When 1T-HfTe2 in P-3m1 is calculated with r²SCAN, with independent particles, the k_film(365 nm) is 0.80 and the Re(ñ) of the film at 365 nm is 2.65.
When orthorhombic bismuth tantalate is calculated with r²SCAN with the gap of HSE06, with independent particles, the k_film(365 nm) is 0.00 and the Re(ñ) of the film at 365 nm is 2.44.
We ran r²SCAN, with independent particles on YMgCo2Ni2 in Imm2 and found that its k_film(365 nm) is 2.37 and its Re(ñ) of the film at 365 nm is 2.07.
When LiFeP in P4/nmm is calculated with r²SCAN+rVV10, with independent particles, the k_film(365 nm) is 1.79 and the Re(ñ) of the film at 365 nm is 2.06.
When Fe11Ti5O24 in P1 is calculated with r²SCAN+U with the gap of HSE06, with independent particles, the k_film(365 nm) is 0.48 and the Re(ñ) of the film at 365 nm is 2.79.
We ran r²SCAN, with independent particles on NbMoTe4 in P-6m2 and found that its k_film(365 nm) is 2.01 and its Re(ñ) of the film at 365 nm is 3.76.
When α-VTeO4 is calculated with r²SCAN+U+rVV10 with the gap of HSE06, with independent particles, the k_film(365 nm) is 0.01 and the Re(ñ) of the film at 365 nm is 2.37.
We ran r²SCAN, with independent particles on LaCu3 in Cmcm and found that its k_film(365 nm) is 2.51 and its Re(ñ) of the film at 365 nm is 1.90.
We ran r²SCAN+U with the gap of HSE06, with independent particles on cobalt tantalate in P4_2/mnm and found that its k_film(365 nm) is 0.00 and its Re(ñ) of the film at 365 nm is 2.45.
We ran r²SCAN+rVV10 with the gap of HSE06, with independent particles on Cu2CdGeTe4 in I-42m and found that its k_film(365 nm) is 1.39 and its Re(ñ) of the film at 365 nm is 3.28.
We ran r²SCAN, with independent particles on SmZnSb2 in C2221 and found that its k_film(365 nm) is 2.70 and its Re(ñ) of the film at 365 nm is 2.86.
We ran r²SCAN, with independent particles on Fe7Al3 in R-3m and found that its k_film(365 nm) is 2.66 and its Re(ñ) of the film at 365 nm is 2.16.
We ran r²SCAN, with independent particles on CaLa2In3 in P4/mmm and found that its k_film(365 nm) is 2.64 and its Re(ñ) of the film at 365 nm is 1.64.
We ran r²SCAN+rVV10, with independent particles on zinc-blende gallium bismuthide and found that its k_film(365 nm) is 2.92 and its Re(ñ) of the film at 365 nm is 3.95.
We ran r²SCAN, with independent particles on Mg2Au6Ga in P42/mnm and found that its k_film(365 nm) is 2.47 and its Re(ñ) of the film at 365 nm is 1.16.
When LaCu4Al in Cmmm is calculated with r²SCAN, with independent particles, the k_film(365 nm) is 2.22 and the Re(ñ) of the film at 365 nm is 1.90.
When Ba2Mn2As2O in P6_3/mmc is calculated with r²SCAN+rVV10 with the gap of HSE06, with independent particles, the k_film(365 nm) is 1.67 and the Re(ñ) of the film at 365 nm is 2.99.
We ran r²SCAN with the gap of HSE06, with independent particles on Gd4TiO4Se4 in C2/m and found that its k_film(365 nm) is 0.41 and its Re(ñ) of the film at 365 nm is 3.11.
We ran r²SCAN, with independent particles on Zr5CuIn3 in P-62m and found that its k_film(365 nm) is 2.24 and its Re(ñ) of the film at 365 nm is 2.54.
We ran r²SCAN+rVV10, with independent particles on Y4Cu2AuSb8 in P-4m2 and found that its k_film(365 nm) is 2.93 and its Re(ñ) of the film at 365 nm is 2.48.
We ran r²SCAN, with independent particles on Nd5Co2O12 in C2/m and found that its k_film(365 nm) is 0.86 and its Re(ñ) of the film at 365 nm is 2.09.
We ran r²SCAN, with independent particles on Y4ZrSi3 in P-31m and found that its k_film(365 nm) is 2.27 and its Re(ñ) of the film at 365 nm is 2.42.
When Sr3Zn2Ga3 in Cmcm is calculated with r²SCAN, with independent particles, the k_film(365 nm) is 2.67 and the Re(ñ) of the film at 365 nm is 1.91.
We ran r²SCAN with the gap of HSE06, with independent particles on SrFeIrO6 in P312 and found that its k_film(365 nm) is 1.01 and its Re(ñ) of the film at 365 nm is 2.56.